Computed values

compound & method & remark & ΔE (vs. P31m phase) [meV atom⁻¹] \\
\hline
B2 NiHf & N12-SX & doubtful: it includes the strain energy of another functional's geometry & 22.29 \\